[r2SCAN] Sr2YScPd4Zn4 (C2/m) (remark: doubtful: the result may have an error that comes from the set-up or the analysis): average first-shell bond length around the Pd site = 2.695 Å
[r2SCAN] Pd3Ge4 (C2/m): average first-shell bond length around the Pd site = 2.700 Å